Calculated properties

| Compound | System | Theory | Remark | Apparent barrier (transition state vs. separated reactants) [eV] |
|---|---|---|---|---|
| a-HfO2 (6.7 OH/nm²) | reaction O-H* + Mo(NMe2)4 → O-Mo(NMe2)3* + HNMe2 (Mo(NMe2)4 = tetrakis(dimethylamido)molybdenum), in-plane cell area 1.19 nm² | rev-vdW-DF2//r2SCAN+rVV10 | r2SCAN+rVV10 missed its lab check on barriers; a spin crossing wasn't calculated; its electronic state is in doubt; one patch of a glass that a learned potential made; the path was followed in a higher electronic state | -0.84 |